CdZn2SeTe2 in P3m1 was studied in PET-MAD-S 1.6 (machine-learned potential), where its bulk elastic modulus equals 45 GPa.